At the B2GP-PLYP-D3(BJ)//ωB97X-D3(BJ) level, the gas-phase dissociative ionization e⁻ + SeCl(NiPr2) → Se(NiPr2)⁺ + Cl + 2 e⁻ (remark: not checked against measurements) shows a thermochemical threshold energy at 0 K of 9.64 eV.

According to CCSD(T)//ωB97X-D3(BJ), the gas-phase dissociative electron attachment e⁻ + TeMe(NEt2) → TeMe⁻ + NEt2 (remark: not checked against measurements) has a thermochemical threshold energy at 0 K of 0.06 eV.